{"compound": "amorphous SrTiO3", "system": "reaction Ti-O + H2 → Ti-H + H-O of one molecule with one Ti-O bond, at one 1.84 Å bond picked for a low product, with the attacked Ti bonded to 5 O, and the leaving O to 1 Ti and 4 Sr at angles of 89°, 95°, 105° and 159° to the bond", "method": "r²SCAN on r²SCAN+rVV10 geometries", "remark": "not checked against measurements; a learned potential made the glass; other bonds change too; the search is unsure in glasses with a metal", "energy of the molecular precursor state relative to the gas-phase molecule plus the empty glass [eV]": 0.41}
{"compound": "Hf2Si2O5N2 glass", "system": "reaction Hf-O + NH3 → Hf-NH2 + H-O of one molecule with one Hf-O bond, for one 2.02 Å Hf–O bond chosen for its low-energy transition state, attacked Hf coordinated by 6 O, leaving O by 2 Hf, Hf–O–Hf angle 104°", "method": "PBE0-D3(BJ) on r²SCAN+rVV10 geometries", "remark": "not checked against measurements; a learned potential made the glass; other bonds change too; the search is unsure in glasses with a metal; includes a lasting rearrangement of the glass", "energy of the molecular precursor state relative to the gas-phase molecule plus the empty glass [eV]": -0.63}
{"compound": "amorphous Si28B24N54C8H10 cell representing SiBCN with 8 at.% H", "system": "reaction Si-N + CH3OH → Si-OCH3 + H-N of one molecule with one Si-N bond, attack at the Si of one SiN4 unit, 1.79 Å bond taken as typical, leaving N shared by 3 Si at 114° and 132° to this bond", "method": "r²SCAN+rVV10", "remark": "not checked against measurements; the glass is a bond-switching model; this glass's gap and easiest reactions may be those of defects", "energy of the molecular precursor state relative to the gas-phase molecule plus the empty glass [eV]": -0.72}
{"compound": "a-C:H with 36 at.% H (modeled as C96H54)", "system": "reaction C=C + NH3 → C(NH2)-CH of one molecule with one C=C bond, at one 1.35 Å bond picked as typical, with the attacked C bonded to 3 C, and the double bond's other C to 1 H and 2 C at angles of 120° and 124° to the bond", "method": "PBE0-D3(BJ) on r²SCAN+rVV10 geometries", "remark": "not checked against measurements; the glass is a bond-switching model", "energy of the molecular precursor state relative to the gas-phase molecule plus the empty glass [eV]": -0.41}
{"compound": "amorphous SiO_x (x = 1.75) in a supercell of composition Si40O70", "system": "reaction Si-Si + HCl → Si-Cl + H-Si of one molecule with one Si-Si bond, at one 2.35 Å bond selected for low transition-state energy, attacked Si coordinated by 3 O and 1 Si, leaving Si by 3 O and 1 Si, its other bonds at 102°, 103° and 132° to the breaking bond", "method": "PBE0-D3(BJ) on r²SCAN+rVV10 geometries", "remark": "not checked against measurements; the glass is a bond-switching model", "energy of the molecular precursor state relative to the gas-phase molecule plus the empty glass [eV]": -0.34}
{"compound": "Y2Si2O7 glass", "system": "reaction Si-O + NH3 → Si-NH2 + H-O of one molecule with one Si-O bond, at one 1.61 Å bond between the attacked Si (bonded to 4 O) and the leaving O (bonded to 1 Si and 2 Y, at 120° and 130° to the bond), selected for its low transition state", "method": "r²SCAN on r²SCAN+rVV10 geometries", "remark": "not checked against measurements; a learned potential made the glass; other bonds change too; the search is unsure in glasses with a metal", "energy of the molecular precursor state relative to the gas-phase molecule plus the empty glass [eV]": -0.50}
{"compound": "CaMgSi2O6 glass", "system": "reaction Ca-O + NH3 → Ca-NH2 + H-O of one molecule with one Ca-O bond, one site picked for a low TS, d(Ca–O) = 2.38 Å, CN(attacked Ca) = 5 O, CN(leaving O) = 1 Si + 3 Ca, angles to the bond at O = 112°, 118°, 136°", "method": "PBE0-D3(BJ) on r²SCAN+rVV10 geometries", "remark": "not checked against measurements; a learned potential made the glass; other bonds change too; the search is unsure in glasses with a metal", "energy of the molecular precursor state relative to the gas-phase molecule plus the empty glass [eV]": -0.06}
{"compound": "Si-rich hydrogenated amorphous silicon nitride (a-SiN:H, 13 at.% H, Si52N56H16 supercell)", "system": "reaction Si-Si + HCl → Si-Cl + H-Si of one molecule with one Si-Si bond, at one representative 2.44 Å bond, attacked Si coordinated to 3 N and 1 Si, leaving Si coordinated to 3 N and 1 Si at 90°, 114° and 119° to that bond", "method": "rev-vdW-DF2 on r²SCAN+rVV10 geometries", "remark": "not checked against measurements; the glass is a bond-switching model", "energy of the molecular precursor state relative to the gas-phase molecule plus the empty glass [eV]": 3.60}
{"compound": "LaAlO3 glass", "system": "reaction La-O + H2 → La-H + H-O of one molecule with one La-O bond, single site chosen for a low-energy product: bond length 2.22 Å, La under attack bound to 6 O, departing O bound to 3 La with angles of 118° and 127° to that bond", "method": "r²SCAN on r²SCAN+rVV10 geometries", "remark": "not checked against measurements; a learned potential made the glass; the search is unsure in glasses with a metal", "energy of the molecular precursor state relative to the gas-phase molecule plus the empty glass [eV]": 0.17}
{"compound": "borosilicate glass with a 4:15 molar ratio of boron to silicon (model composition Si30B8O72)", "system": "reaction Si-O + H2 → Si-H + H-O of one molecule with one Si-O bond, at one 1.63 Å bond picked for a low transition state and for a low product, with the attacked Si bonded to 4 O, and the leaving O to 1 B and 1 Si at an angle of 137° to the bond", "method": "rev-vdW-DF2 on r²SCAN+rVV10 geometries", "remark": "not checked against measurements; the glass is a bond-switching model", "energy of the molecular precursor state relative to the gas-phase molecule plus the empty glass [eV]": 0.11}
{"compound": "amorphous Si40O40N18C10H14 cell representing SiOCN with 11 at.% H", "system": "reaction Si-N + H2S → Si-SH + H-N of one molecule with one Si-N bond, at one 1.74 Å bond picked for a low transition state, with the attacked Si bonded to 1 O, 1 N and 2 C, and the leaving N to 1 H and 2 Si at angles of 113° and 121° to the bond", "method": "r²SCAN+rVV10", "remark": "not checked against measurements; the glass is a bond-switching model", "energy of the molecular precursor state relative to the gas-phase molecule plus the empty glass [eV]": -0.43}
{"compound": "amorphous hydrogenated silicon carbonitride (a-SiCN:H) containing 21 at.% hydrogen (Si46N32C26H28 model)", "system": "reaction Si-N + HCl → Si-Cl + H-N of one molecule with one Si-N bond, at one 1.79 Å Si–N bond selected for a low-energy product, attacked Si coordinated by 1 H and 3 N, leaving N by 3 Si at 89° and 120° to that bond", "method": "r²SCAN on r²SCAN+rVV10 geometries", "remark": "not checked against measurements; the glass is a bond-switching model; this glass's gap and easiest reactions may be those of defects", "energy of the molecular precursor state relative to the gas-phase molecule plus the empty glass [eV]": -0.29}
{"compound": "organosilicate glass (SiCOH) with one methyl group to three Si (modelled as Si30C10O55H30)", "system": "reaction Si-O + H2S → Si-SH + H-O of one molecule with one Si-O bond, at one 1.63 Å bond picked for a low transition state, with the attacked Si bonded to 4 O, and the leaving O to 2 Si at an angle of 126° to the bond", "method": "rev-vdW-DF2 on r²SCAN+rVV10 geometries", "remark": "not checked against measurements; the glass is a bond-switching model", "energy of the molecular precursor state relative to the gas-phase molecule plus the empty glass [eV]": -0.46}
{"compound": "Zn2SiO4 glass", "system": "reaction Zn-O + H2 → Zn-H + H-O of one molecule with one Zn-O bond, one typical site with d(Zn–O) = 1.94 Å, CN(attacked Zn) = 4 O, CN(leaving O) = 1 Si + 2 Zn, angles at O = 101° and 134° to this bond", "method": "r²SCAN+rVV10", "remark": "not checked against measurements; a learned potential made the glass; the search is unsure in glasses with a metal", "energy of the molecular precursor state relative to the gas-phase molecule plus the empty glass [eV]": 0.40}
{"compound": "SnO2 glass", "system": "reaction Sn-O + NH3 → Sn-NH2 + H-O of one molecule with one Sn-O bond, attack at the Sn of one SnO5 unit, 2.07 Å bond taken as typical, leaving O shared by 3 Sn at 113° and 128° to this bond", "method": "rev-vdW-DF2 on r²SCAN+rVV10 geometries", "remark": "not checked against measurements; a learned potential made the glass; other bonds change too; the search is unsure in glasses with a metal; includes a lasting rearrangement of the glass", "energy of the molecular precursor state relative to the gas-phase molecule plus the empty glass [eV]": 2.03}
{"compound": "Si4O5N2 glass", "system": "reaction Si-O + H2 → Si-H + H-O of one molecule with one Si-O bond, one bond chosen as representative, 1.65 Å long, coordination 2 O + 2 N at the attacked Si and 2 Si at the leaving O, angle at that O 139°", "method": "r²SCAN+rVV10", "remark": "not checked against measurements; a learned potential made the glass", "energy of the molecular precursor state relative to the gas-phase molecule plus the empty glass [eV]": 0.12}
{"compound": "OSG network (SiCOH) of composition Si32C16O48H32 whose bridging units are 25% CH2", "system": "reaction Si-C + HBr → Si-Br + H-C of one molecule with one Si-C bond, one bond chosen for a low TS, 1.87 Å long, coordination 2 O + 2 C at the attacked Si and 2 H + 2 Si at the leaving C, angles to the bond at that C 109°, 110°, 111°", "method": "rev-vdW-DF2 on r²SCAN+rVV10 geometries", "remark": "not checked against measurements; the glass is a bond-switching model", "energy of the molecular precursor state relative to the gas-phase molecule plus the empty glass [eV]": -0.49}
{"compound": "a-SiC:H with 42 at.% H (modeled as Si40C44H60)", "system": "reaction Si-CH3 + CH3OH → Si-OCH3 + CH4 of one molecule with one Si-CH3 bond, one site picked for a low TS, d(Si–C) = 1.85 Å, CN(attacked Si) = 4 C, CN(leaving C) = 3 H + 1 Si, angles to the bond at C = 105°, 111°, 116°", "method": "PBE0-D3(BJ) on r²SCAN+rVV10 geometries", "remark": "not checked against measurements; the glass is a bond-switching model", "energy of the molecular precursor state relative to the gas-phase molecule plus the empty glass [eV]": 0.06}
{"compound": "amorphous Ta3N5", "system": "reaction Ta-N + H2 → Ta-H + H-N of one molecule with one Ta-N bond, at one 2.18 Å bond picked as typical, with the attacked Ta bonded to 6 N, and the leaving N to 3 Ta at angles of 92° and 95° to the bond", "method": "r²SCAN on r²SCAN+rVV10 geometries", "remark": "not checked against measurements; a learned potential made the glass; the search is unsure in glasses with a metal", "energy of the molecular precursor state relative to the gas-phase molecule plus the empty glass [eV]": 1.51}
{"compound": "TeO2 glass", "system": "reaction Te-O + NH3 → Te-NH2 + H-O of one molecule with one Te-O bond, at one 1.84 Å bond picked for a low transition state, with the attacked Te bonded to 4 O, and the leaving O to 1 Te", "method": "rev-vdW-DF2 on r²SCAN+rVV10 geometries", "remark": "not checked against measurements; a learned potential made the glass", "energy of the molecular precursor state relative to the gas-phase molecule plus the empty glass [eV]": 0.30}
{"compound": "HfSiO4 glass", "system": "reaction Hf-O + H2S → Hf-SH + H-O of one molecule with one Hf-O bond, one typical site with d(Hf–O) = 2.07 Å, CN(attacked Hf) = 6 O, CN(leaving O) = 1 Si + 2 Hf, angles at O = 100° and 141° to this bond", "method": "r²SCAN on r²SCAN+rVV10 geometries", "remark": "not checked against measurements; a learned potential made the glass; the search is unsure in glasses with a metal", "energy of the molecular precursor state relative to the gas-phase molecule plus the empty glass [eV]": 1.57}
{"compound": "Al2SiO5 glass", "system": "reaction Si-O + H2 → Si-H + H-O of one molecule with one Si-O bond, at a representative 1.64 Å Si–O bond, with the attacked Si coordinated by 4 O, and the leaving O by 1 Si and 2 Al at 128° and 132° to that bond", "method": "r²SCAN on r²SCAN+rVV10 geometries", "remark": "not checked against measurements; a learned potential made the glass; the search is unsure in glasses with a metal", "energy of the molecular precursor state relative to the gas-phase molecule plus the empty glass [eV]": 0.20}
{"compound": "Al3O3N glass", "system": "reaction Al-N + H2 → Al-H + H-N of one molecule with one Al-N bond, at one 1.93 Å Al–N bond picked for a low product, with the attacked Al bonded to 2 O and 2 N, and the leaving N to 4 Al at 100°, 107° and 107° to the bond", "method": "r²SCAN on r²SCAN+rVV10 geometries", "remark": "not checked against measurements; a learned potential made the glass; other bonds change too; the search is unsure in glasses with a metal", "energy of the molecular precursor state relative to the gas-phase molecule plus the empty glass [eV]": 1.41}
{"compound": "amorphous SiOC (9 at.% C, no H, modeled as Si42C10O64)", "system": "reaction Si-C + HBr → Si-Br + H-C of one molecule with one Si-C bond, at one 1.88 Å Si–C bond selected for a low transition-state energy, attacked Si coordinated by 2 O and 2 C, leaving C by 4 Si at 87°, 109° and 139° to that bond", "method": "r²SCAN+rVV10", "remark": "not checked against measurements; the glass is a bond-switching model", "energy of the molecular precursor state relative to the gas-phase molecule plus the empty glass [eV]": -0.44}
{"compound": "MgSiO3 glass", "system": "reaction Si-O + H2 → Si-H + H-O of one molecule with one Si-O bond, at one 1.65 Å bond between the attacked Si (bonded to 4 O) and the leaving O (bonded to 1 Si and 2 Mg, at 93° and 113° to the bond), selected for its low transition state", "method": "rev-vdW-DF2 on r²SCAN+rVV10 geometries", "remark": "not checked against measurements; a learned potential made the glass; the search is unsure in glasses with a metal", "energy of the molecular precursor state relative to the gas-phase molecule plus the empty glass [eV]": 0.17}